copper (Cu) (space group Fm$\bar{3}$m), pair of substitutional Ag and F atoms on the Cu sublattice, cell with 108 lattice sites, actual separation 4.14 Å, nominal site separation 4.37 Å, 2 mutual host neighbours | r2SCAN meta-GGA | shortest fluorine-copper distance: 2.21 angstrom | displacement of F from the ideal lattice site: 0.41 angstrom